DFT results

[LDA] ScPd6Si4 (P-6m2): volume per atom = 14.4 Å^3/atom